PBE gives F substituting for O (site 4 of 4) in HfZrO4 in Pc (12.5% F) (remark: doubtful) an a-axis lattice constant of 5.259 Å.

PBEsol gives Ti3MoSi3Ge in Pmm2, orthorhombic (ε_biaxial = -2.4%, strain plane (001) in the ordered-cell basis) an a-axis lattice constant of 3.415 Å, a length of lattice vector b of 4.316 Å and a length of lattice vector c of 7.725 Å.